{"compound": "gas-phase reaction Ti(iBu)(OMe)3 → Ti(OMe)3 + iBu", "method": "PBE0-D3(BJ)", "ΔS_rxn at 298 K and 1 bar [J/(mol K)]": 209}
{"compound": "amorphous 3:2:1 indium-gallium-zinc oxide", "system": "O atom (bonded to 2 In and 2 Ga; 2.71 Å from the defect) at interstitial H (charge +1; as a hydroxyl; nearest metals In at 2.4 Å, In at 2.6 Å, Ga at 3.0 Å, In at 3.1 Å and In at 3.3 Å)", "method": "r2SCAN meta-GGA", "remark": "such values missed their lab check; a learned potential made the glass", "nuclear quadrupole coupling constant C_Q of ¹⁷O [MHz]": 3.72, "η (EFG)": 0.73}
{"compound": "reaction Ir(MeCp)(cod)* + O* → Ir(cyclo[C(CH2)CHCHCHCH])(cod)* + OH* on Ir(111) precovered with 5.0 O per nm²", "system": "1.61 nm² cell, cod: 1,5-cyclooctadiene", "method": "harmonic transition-state theory on r2SCAN+rVV10//rev-vdW-DF2", "remark": "the same calculation in rev-vdW-DF2 missed its lab check on clean surfaces' barriers; may be too fast, as any rise to the separated fragments isn't counted", "log10 k_fwd (s⁻¹ per site, unit coverages) at 200 °C": -2.7, "log10 k_fwd (s⁻¹ per site, unit coverages) at 300 °C": 0.0, "log10 k_fwd (s⁻¹ per site, unit coverages) at 400 °C": 2.0}
{"compound": "(101)-oriented alpha-cristobalite SiO2 with 4.9 Q3 Si-OH surface sites per nm²", "system": "band of the bend of OH bonded to Hf and Si (one mode per cell) at the reacting site after the step O-H* + Hf(OEt)4 → O-Hf(OEt)3* + EtOH, 1.6 nm² supercell", "method": "rev-vdW-DF2", "remark": "such values missed their lab check in r2SCAN+rVV10; the product may have lower forms", "harmonic frequency ω [cm-1]": 892}
{"compound": "decomposition of adsorbed Zn(C2H5)2 to adsorbed Zn(C2H5) and adsorbed C2H5 on the Ni(111) surface", "method": "harmonic transition-state theory on RPBE//rev-vdW-DF2", "remark": "it probably has a faster way to split; no saddle, as the path falls straight to the products; the reactant is unbound in this method, so this means little", "log₁₀ of the forward rate constant k_f (s⁻¹) at 200 °C": 10.4, "log₁₀ of the forward rate constant k_f (s⁻¹) at 300 °C": 10.7, "log₁₀ of the forward rate constant k_f (s⁻¹) at 400 °C": 10.8}
{"compound": "monoclinic HfO2", "space_group": "P21/c", "system": "Ti on Hf's site next to interstitial N, net spin 0 μB at charge +3 and 1 μB at charge +2, in a metastable form at charge +2", "method": "HISS", "remark": "it has rearranged away from the named sites; this method missed its lab check", "(3+/2+) level relative to the valence band maximum [eV]": 3.38, "(3+/2+) level's depth below the conduction band minimum [eV]": 3.19}
{"compound": "interstitial H near the interface of pseudomorphic Si on Si0.75Ge0.25(001)", "system": "in Si0.75Ge0.25, 2.7 Å from interface 1, bonds to 2 Si in charge state +1, to 1 Si in charge state -1", "method": "HSE06 hybrid DFT", "remark": "one site in one model; shallow levels aren't counted", "energetically favoured charge state with E_F at the top of the Si0.75Ge0.25 valence band [e]": 1, "thermodynamically stable charge state at E_F = E_CBM in Si0.75Ge0.25 [e]": -1}
{"compound": "dissociation of SiIOCH3* into SiOCH3* and I* on the Si-terminated HfSi(210) surface (lattice parameters b < c < a)", "method": "r2SCAN+rVV10//rev-vdW-DF2", "remark": "not checked against measurements", "reaction energy E_rxn, non-interacting separate adsorbates [eV]": -0.04}